## a-InGaZnO₄, In atom (bonded to 6 O; 3.39 Å from the defect) at an O vacancy (charge +2; the missing O was bonded to 2 In, 1 Ga and 1 Zn; nearest metals Ga at 2.1 Å, In at 2.4 Å, Zn at 2.6 Å, In at 2.8 Å and Zn at 3.2 Å)
LAK on r2SCAN geometries results
remark: such values missed their lab check, which had only other elements; a learned potential made the glass; includes a lasting rearrangement of the glass
quadrupole coupling C_Q of ¹¹⁵In: 231 MHz